reaction RuO(Cp)* → RuO* + (Cp)* on Ru(10-15); r2SCAN+rVV10//rev-vdW-DF2 (remark: this method puts whole depositions too far uphill); reaction energy (each species adsorbed separately): -0.45 eV